First-principles data

crystal  symmetry  theory  net magnetisation without the 4f contribution [μB per formula unit]  μ₀M (excl. 4f moments) [T]
ErVO3  Pnma  r2SCAN+U  2  0.42